Calculated properties

compound; case; theory; remark; result
thermal ALD of CuAl2 on Al/Cu-terminated θ-CuAl2(101) from [CuCl]3, then Al(CH3)2Cl, then H2; doses: 10 Pa for 2 s then 100 Pa for 10 s then 100 Pa for 10 s, with 5 s purges; a mean-field microkinetic model on optB88-vdW//rev-vdW-DF2 (worse than guessing on published processes); "this model missed its lab check; growth may be false or begin too cold, as the functionals may put it too far downhill; growth from the precursor alone may be false; saturation is unsure, as dense layers rebuild the surface; self-limited growth, off the film's composition, with solid C favoured; not yet steady"; "net Al growth per cycle (200 °C) 0.00 atoms/nm²; net Cu growth per cycle (200 °C) 0.72 atoms/nm²"
thermal ALD of RuAl on Al/Ru-terminated RuAl(110) from [RuCl2(CO)3]2, then AlH(CH3)2; doses: 10 Pa for 2 s then 100 Pa for 10 s, with 5 s purges; a mean-field microkinetic model on optB88-vdW//rev-vdW-DF2 (worse than guessing on published processes); "this model missed its lab check; growth from the precursor alone may be false; the model has no sink for the precursor's carbon, so any that stays limits growth; saturation is unsure, as dense layers rebuild the surface; no growth of RuAl, with solid C favoured; that may be false, as this functional puts deposition too far uphill"; "net Al growth per cycle (100 °C) 0.00 atoms/nm²; net Ru growth per cycle (100 °C) 0.00 atoms/nm²; net Al growth per cycle (400 °C) 0.00 atoms/nm²; net Ru growth per cycle (400 °C) 0.00 atoms/nm²"
thermal ALD of Ni2Al3 on Al-terminated Ni2Al3(10-11) from NiCp(NO), then Al(CH3CH(CH2)CH3)3; doses: 10 Pa for 2 s then 100 Pa for 10 s, with 5 s purges; a mean-field microkinetic model on r2SCAN+rVV10//rev-vdW-DF2 (worse than guessing on published processes); "this model missed its lab check; growth from the precursor alone may be false; the model has no sink for the precursor's carbon, so any that stays limits growth; no growth of Ni2Al3, with solid AlN favoured; that may be false, as this functional puts deposition too far uphill; the co-reactant alone keeps depositing its own metal"; "net Al growth per cycle (100 °C) 0.00 atoms/nm²; net Ni growth per cycle (100 °C) 0.00 atoms/nm²; net Al growth per cycle (200 °C) 0.00 atoms/nm²; net Ni growth per cycle (200 °C) 0.00 atoms/nm²"
thermal ALD of NiAl on Al-terminated NiAl(100) from Ni(EtCp)2, then Al(CH3)2Cl, then H2; doses: 10 Pa for 2 s then 100 Pa for 10 s then 100 Pa for 10 s, with 5 s purges; a mean-field microkinetic model on rev-vdW-DF2 (worse than guessing on published processes); "this model missed its lab check; the model has no sink for the precursor's carbon, so any that stays limits growth; no growth of NiAl, with solid C favoured; that may be false, as this functional puts deposition too far uphill"; "net Al growth per cycle (100 °C) 0.0051 atoms/nm²; net Ni growth per cycle (100 °C) 0.0052 atoms/nm²; net Al growth per cycle (200 °C) 0.00 atoms/nm²; net Ni growth per cycle (200 °C) 0.00 atoms/nm²"